compound & space group & system & functional & remark & result \\
\hline
4H-SiC & - & substitutional Mo on the Si site, 4H polytype, charge -1, spin 3/2, on the quasi-cubic site of Si, about Cs symmetry, nucleus: Si with 4 C at 1.85 to 1.92 Å, 3.12 Å from the atom with the most spin & r2SCAN on HSE06 geometries & - & Voronoi atomic spin population ρ 0.057 electrons \\
Si(110) with adsorbed H covering the rest of the surface & - & band of the bend of SiH bonded to three Si (4 modes per cell) beside the reacting site before the step PH3(g) → PH2* + H* (at two bonded surface atoms (bare Ge and bare Ge)), A$_{cell}$ = 1.3 nm² & rev-vdW-DF2 & not checked against measurements & absolute IR intensity A per cell (E-field perpendicular to the surface) 1.6 km/mol \\
amorphous Si$_{2}$N$_{2}$O surface with 1.7 NH$_{2}$/nm², 3.4 OH/nm² and 3.4 NH/nm² & - & etch step (*NH)2(*O)Si(OH) + HCl(g) → (*NH)2(*O)SiCl + H2O(g) (HCl replacing OH), Si site, starting coordination 2 O (1.62, 1.66 Å) + 2 N (1.70, 1.73 Å), rupture of the 1.62 Å bond, lateral cell area 1.18 nm² & HSE06-D3(BJ)//r2SCAN+rVV10 & r2SCAN+rVV10 missed its lab check on barriers; a proton is already shared or passed in the adsorbed state; its edge-sharing tetrahedra may be unusually reactive; one patch of a glass that a learned potential made; one site of one small amorphous model; the surface is metastable, as it has a lower form & activation energy E$_{a}$ with respect to the adsorbed reactant state 1.70 eV \\
an extra Pt atom in amorphous Ru70Ta30 & - & relaxed from the largest voids, mean over sites & r2SCAN & a learned potential made the glass & Bader charge of Pt at the transition state of the easiest hop -1.04 e; Bader volume of Pt at the transition state of the easiest hop 18.9 Å³; atomic magnetic moment of Pt at the saddle of the minimum-barrier hop 0 Bohr magnetons; closest-atom distance from Pt at the transition state of the lowest-barrier diffusion hop 2.52 Å \\
(110) surface of tungsten with a 2×1 superstructure of oxygen in threefold hollows at half-monolayer coverage & - & Cl atom (in ClMoO2; bonded to Mo) of reacted MoO2Cl2 (split into ClMoO2 (on W) and Cl (on W)), adsorbed at an areal density of 0.88/nm² & r2SCAN+rVV10 & other products may be lower & d(Cl–Mo) 2.26 Å; height along the surface normal, measured from the adsorbate-free slab's topmost heavy atom 2.9 Å \\
MgZnO2 (Pmc21) with W on 12.5% of the Zn sites (2.6×10²¹ cm⁻³) & - & ordered alloy, periodic array of neutral dopants, at the undoped r2SCAN lattice, site symmetry m, no spin-orbit coupling & HSE06 on r2SCAN geometries & not checked against measurements; the host is distorted throughout the cell; another form is close in energy, and other methods may prefer it & magnetic moment per dopant atom 2 Bohr magnetons; local magnetic moment of W 1.51 Bohr magnetons; magnetic moment μ$_{NN}$ on the neighbors of W 0.10 Bohr magnetons \\
amorphous-phase InGaZnO$_{4}$ & - & In atom (bonded to 5 O and 1 H; to 5 O without the defect; 1.96 Å from the defect) at an O vacancy holding two H (charge 0; as one H on metal and a hydroxyl; the missing O was bonded to 3 In; nearest metals In at 2.0 Å, In at 2.2 Å, In at 2.3 Å, Zn at 3.0 Å and In at 3.2 Å) & HSE06 on r2SCAN geometries & such values missed their lab check, which had only other elements; a learned potential made the glass; includes a lasting rearrangement of the glass & ¹¹⁵In quadrupole coupling C_Q (eQV_zz/h) 197 MHz \\
amorphous oxide with a metal composition of In:Ga:Zn = 2:1:3 & - & O atom (neighbours Ga at 1.85 Å (which has 4 O), Zn at 2.06 Å (3 O), In at 2.12 Å (5 O), Zn at 2.16 Å (4 O); 2.47 Å from the defect) at an O vacancy (charge 0; the missing O was bonded to 1 Ga and 2 Zn; nearest metals Ga at 1.4 Å, Zn at 1.5 Å, Zn at 2.1 Å, Zn at 3.1 Å and In at 3.5 Å), broadened by 1 eV, energy scale aligned to the experimental peak of ZnO & r2SCAN with half a core hole & not checked against measurements; a learned potential made the glass & O K-edge σ$_{abs}$ at peak 1 of 3 0.90 Mb; O K-edge absorption cross section at the 2nd of 3 peaks 1.03 Mb; oxygen K-edge X-ray absorption cross section at peak 3 of 3 0.86 Mb \\
clean Ti(0001) & - & C atom (in C6H12NSi2; bonded to H and Si, and to 3 Ti of the surface; one of 3 alike) of reacted SiMe3(NHSiMe3) (split into C6H12NSi2 (on Ti) and 7 × H (on Ti)), adsorbed at an areal density of 0.84/nm² & RPBE ΔSCF on r2SCAN+rVV10 geometries & not checked against measurements; other products may be lower & core-level C 1s binding-energy shift (relative to C bonded to 3 H and Si in gaseous SiMe3(NHSiMe3), after adding the adsorbate-free surface's work function) -2.86 eV \\
amorphous Ga-Zn mixed oxide with a molar Ga-to-Zn ratio of 1:1 & - & Ga atom (neighbours O at 1.80, 1.82, 1.85 and 1.98 Å; nearest metal Ga at 2.72 Å; 2.71 Å from the defect) at an O vacancy (charge +2; the missing O was bonded to 2 Ga and 1 Zn; nearest metals Ga at 2.7 Å, Ga at 3.2 Å, Ga at 3.3 Å, Zn at 3.4 Å and Ga at 3.5 Å) & LAK on r2SCAN geometries & such values missed their lab check; a learned potential made the glass; includes a lasting rearrangement of the glass & gallium-71 quadrupolar coupling C_Q 31.1 MHz; asymmetry parameter of the nuclear quadrupole interaction 0.62 \\
MgO(100) surface without adsorbates & - & one impact of a neutral 25 eV Ar atom, normal incidence, aimed 0.1 Å from the highest atom (O), path passing 0.09 Å from O at the top and 0.10 Å from Mg 2.1 Å below the top, slab at 0 K, at peak force on the projectile & r2SCAN molecular dynamics & one trajectory, not a mean & projectile force F$_{proj}$ 22.8 eV/Å; distance between the projectile and the nearest O atom 1.63 Å; depth of the projectile relative to the highest host atom (positive below, negative above) -1.33 Å \\
2H-MoS$_{2}$ & - & complex formed by substitutional N on the S site and substitutional O on the S site, 2H phase, experimental lattice constants, charge state -1, C_3v symmetry & PBEsol & - & ⟨d(N–Mo)⟩ over 3 Mo neighbors of the defect N 2.015 Å; ⟨d(O–Mo)⟩ over 3 Mo neighbors of the defect O 2.076 Å \\
(111) face of Ge with one Ge–H bond per top-layer atom & - & ordered monolayer of the alkyne C8H6 (Ge-H* + R-C≡CH → Ge-CH=CHR*, R = phenyl) & optB88-vdW on rev-vdW-DF2 geometries & this kind of calculation missed its lab check & preferred areal density based on per-molecule energy (3.61 versus 4.81) 4.81 molecules/nm² \\
WS$_{2}$ & - & struck W lattice atom, 2H, bonded to 6 S, 150-atom periodic cell, 0 K, lattice optimised with r2SCAN+rVV10, PKA direction about 3° off a bond, pointed at that neighbour, 3° from the closest bond, 130° off the c axis, path 0.1 Å from the S atom lying 2.4 Å ahead, E$_{R}$ = 27.1 eV (single run) & r2SCAN molecular dynamics & - & potential energy relative to the perfect crystal at 9.47 fs 3.64 eV; potential energy relative to the perfect crystal at 14.15 fs 6.71 eV; potential energy relative to the perfect crystal at 18.99 fs 7.52 eV; potential energy relative to the perfect crystal at 28.65 fs 8.45 eV; potential energy relative to the perfect crystal at 42.26 fs 12.24 eV; potential energy relative to the perfect crystal at 63.83 fs 16.19 eV \\
β-Si$_{3}$N$_{4}$(0001) surface with 6.0 NH$_{2}$/nm² and 6.0 NH/nm² & - & reaction N-SiH(NMe2)2* + NH3 + NH3 → N-SiH(NH2)(NMe2)* + HNMe2 + NH3 (co-reactant's ligand exchange; following N-H* + SiH(NMe2)3 → N-SiH(NMe2)2* + HNMe2; the grafted Si is bonded to one NH of the surface), lateral cell size 1.50 nm² & rev-vdW-DF2//r2SCAN+rVV10 & not checked against measurements & joint adsorption energy of both molecules before reaction, negative if bound -0.65 eV; ΔE$_{rxn}$ (separated reactants → separated products) 0.29 eV; ΔE$_{rxn}$ (separated reactants → separated products, best site found) 0.09 eV; reaction energy ΔE from non-interacting reactants to adsorbed products, desorption not included -0.40 eV; combined desorption energy of both gaseous products 0.69 eV \\
diffusion of the pair of substitutional P and a vacancy on Si sites along the coincidence interface of tetragonal MoSi2(110) with Ti-terminated TiN(111) & - & near-coincidence 4:9 cell, rotated through 0.1°, TiN layer under 0.9% and 0.6% in-plane strain & PBEsol & the same calculation in r2SCAN missed its lab check; an idealized interface & segregation energy of the defect from the MoSi$_{2}$ lattice interior (negative = trapped at the boundary) -1.39 eV \\
hydroxylated α-Al2O3(1-102), with 4.1 terminal OH and 4.1 bridging OH per nm² & - & band of the O-H stretch of hydrogen-bonded OH bonded to three Al (3 modes per cell) at the reacting site before the step O-H* + SiMe3(NMe2) → O-SiMe3* + HNMe2, 1.2 nm² cell & PBEsol & not checked against measurements; rough, from few k-points & absolute IR intensity A per cell (E ∥ surface, both directions summed) 6000 km/mol \\
the reaction Mo(NH3)(PF3)* → Mo(NH2)(PF3)* + H* on Mo/N-terminated β-Mo2N(001) & - & - & rev-vdW-DF2 & this method puts whole depositions too far uphill & ΔE$_{rxn}$ (species adsorbed separately) -1.15 eV \\
S on O's site near the interface of amorphous HfO2 on monolayer MoS2 & - & 0.9 Å into the amorphous HfO2 from interface 2, at a site bonded to 3 Hf & HSE06+D3(BJ) & one site in one model & net spin magnetic moment in charge state 0 0.00 Bohr magnetons; nearest-neighbor distance of the S atom, to Hf, charge state 0 2.476 Å; q$_{IAO}$(S), charge state 0 -0.58 e \\
HfZrO$_{4}$ & Pc & complex formed by substitutional Y on the Zr site and an interstitial H atom, polar orthorhombic phase, Hf and Zr in alternate (001) planes, charge -1, spin 1/2, about C1 symmetry, nucleus: Y with 7 O at 2.15 to 2.36 Å and 1 H at 2.69 Å, part of the defect, 5.09 Å from the atom with the most spin & DD-PBE0 on HSE06 geometries & hardly checked against measurements for such a metal; this charge is never the stable one; the isotropic part lacks core polarization & A$_{iso}$(⁸⁹Y) 0.79 MHz; anisotropic ⁸⁹Y hyperfine parameter b (A∥ = a + 2b) -0.10 MHz \\
distorted cubic TaN(100) without adsorbates & - & N atom (bonded to 3 H, and to Ta of the surface) of intact adsorbed NH3, adsorbed at an areal density of 0.65/nm² & PBEsol ΔSCF on r2SCAN+rVV10 geometries & its lab check passed, but had no case like this; the thin slab distorts; the surface is metastable, as it has a lower form; the slab is probably too thin, so it may be 0.4 eV off & N 1s BE (vs. E$_{F}$, one-point calibration to experiment) 400.96 eV; N 1s binding energy shift relative to the substrate peak 2.33 eV \\
vitreous Na$_{2}$Si$_{2}$O$_{5}$ & - & reaction Na-O + NH3 → Na-NH2 + H-O of one molecule with one Na-O bond, site-averaged over 3 representative bonds & PBE0-D3(BJ) on r2SCAN+rVV10 geometries & the same calculation in r2SCAN+rVV10 missed its lab check on reaction energies; a learned potential made the glass; the search is unsure in glasses with a metal; many such bonds gave no path; at some sites the attacked bond doesn't fully break; at some sites it includes a lasting rearrangement of the glass & reaction energy relative to the gas-phase molecule and the pristine glass (negative = exothermic) 1.48 eV \\
Ni growth on Ni(111) by thermal ALD with Ni(tmeda)Cl$_{2}$ and H$_{2}$O pulses, in that order & - & doses: 10 Pa for 2 s then 100 Pa for 10 s, with 5 s purges, tmeda: tetramethylethylenediamine & a mean-field microkinetic model on rev-vdW-DF2 (worse than guessing on published processes) & this model missed its lab check; may miss an oxide, with no Hubbard U; the model has no sink for the precursor's carbon, so any that stays limits growth; no growth of Ni; that may be false, as this functional puts deposition too far uphill & net GPC (Ni, 100 °C) 0.00 atoms/nm²; net GPC (Ni, 200 °C) 0.00 atoms/nm² \\
cubic InP & F$\bar{4}$3m & complex formed by substitutional Se on the P site and an interstitial H atom, charge 0, C3v symmetry, local vibrational mode: the highest of 2 found about its light atoms, mainly a stretch of In-H & r2SCAN & - & proportion of the vibrational mode's kinetic energy localised on the hydrogen of the defect 0.99; angular deviation from ⟨111⟩ of the motion of the hydrogen atom in the defect 0 degrees \\
rutile SnO2 & P42/mnm & S on O's site, neutral, 1e20 defects/cm³, averaged over directions & PBEsol (partly with r2SCAN force constants) + T-matrix and Boltzmann transport & the same calculation in r2SCAN missed its lab check & κ$_{L}$ (300 K, defect mass perturbation only) 37.6 W/m-K; lattice thermal conductivity κ$_{L}$ at room temperature including only the force-constant perturbation of the defect 30.1 W/m-K \\
the aqueous reaction H2O + SiF(OH)(GeH3)2 → SiF(OH)2(GeH3) + GeH4 & - & undissociated molecules at 1 mol/L in pure water, no explicit solvent & PBE0-D3(BJ)/SMD//B3LYP-D4 & checked against only a few measurements & Gibbs free energy of reaction at 25 °C -96.6 kJ mol⁻¹ \\
H$_{3}$PO$_{4}$-assisted hydrolysis of the Si–N bond of SiF$_{2}$-NH in the SiF$_{2}$NH(SiH$_{2}$NH)$_{2}$ ring (a silicon nitride cluster model) in aqueous solution & - & associative pathway, 3 additional explicit waters, etchant concentration 1 mol/L & LC-ωPBE-D3(BJ)/SMD//B3LYP-D4 & this method missed its lab check & free energy of the seventh intermediate, an adduct, with respect to the isolated reactants at 25 °C 17.5 kJ mol⁻¹; Gibbs free energy of the Si–N-cleavage TS7 relative to the free reactants at 25 °C 32.7 kJ mol⁻¹; Gibbs energy ΔG of the post-reactive complex relative to the reactants at infinite separation (25 °C) -32.7 kJ mol⁻¹ \\
reaction Cu(iPr-amd)* → Cu* + iPr-amd* on Al-terminated θ-CuAl2(001) precovered with 2.7 CH3CH(CH2)CH3 per nm² & - & 1.83 nm² cell, iPr-amd: N,N'-diisopropylacetamidinate & r2SCAN+rVV10//rev-vdW-DF2 & the same calculation in rev-vdW-DF2 missed its lab check on clean surfaces' barriers; the surface itself rearranges; the layer rearranges into a lower form than its reference; counts from the reactant's rearranged layer; the search may have missed a lower arrangement of the layer & forward barrier E$_{a}$,fwd, referenced to the adsorbed reactant 0.89 eV \\
BN & F$\bar{4}$3m & struck N lattice atom, 29.7 eV transferred to an atom coordinated to 4 B, single event, 184 atoms per cell, 0 K, initial momentum along [1 0.08 0.09], 55° off the direction to a bonded atom, N lying 3.6 Å downrange at a lateral offset of 0.5 Å & r2SCAN molecular dynamics & - & distance between the recoiling atom and its original site 2.78 fs into the recoil 0.55 Å; distance between the recoiling atom and its original site 3.92 fs into the recoil 0.75 Å; distance between the recoiling atom and its original site 5.13 fs into the recoil 0.95 Å; distance between the recoiling atom and its original site 7.83 fs into the recoil 1.32 Å; distance between the recoiling atom and its original site 12.08 fs into the recoil 1.78 Å; distance between the recoiling atom and its original site 17.92 fs into the recoil 2.14 Å \\
clean (10$\bar{1}$0)-oriented slab of wurtzite ZnO & - & ligand transfer O* + SiF4 → O-SiF3* + F*, which hands F to a top Zn atom (originally bonded to 3 O), A = 1.34 nm² per surface cell & rev-vdW-DF2//r2SCAN+rVV10 & not checked against measurements; a higher saddle may lie on the way; the saddle covers only a later part of the step & energy barrier from the adsorbed state 0.42 eV; transition-state energy relative to the separated reactants -1.09 eV \\
N_i at the CoSi$_{2}$(111)/Ru(0001) CSL interface (Si-terminated CoSi$_{2}$) & - & areal solute density 1/0.86 nm⁻², commensurate 7:13 surface cells, θ = 5.2°, ε(Ru) = 2%, 2% & r2SCAN & this method missed its lab check; an idealized interface, with no sites tried inside the Ru; the conductor would break within itself first & Rice-Wang change in work of separation per solute atom, solute on the CoSi$_{2}$ fracture surface (negative if embrittling) -0.72 eV; solute effect on work of separation, ΔW$_{sep}$ per unit area, solute on the CoSi$_{2}$ cleavage surface -0.13 J/m2 \\
O vacancy with added H near the interface of orthorhombic Hf$_{0.5}$Zr$_{0.5}$O$_{2}$(100) on amorphous Al$_{2}$O$_{3}$ & - & 0.0 Å from interface 1 on the amorphous Al$_{2}$O$_{3}$ side & TASK & one site in one model; shallow levels aren't counted; the passivant doesn't stay bonded at the defect; its depth differs with its charge & thermodynamically stable charge state at E$_{F}$ = E$_{VBM}$ of orthorhombic Hf$_{0.5}$Zr$_{0.5}$O$_{2}$ 3 e; stable charge state with the Fermi level at the CBM of orthorhombic Hf$_{0.5}$Zr$_{0.5}$O$_{2}$ -1 e \\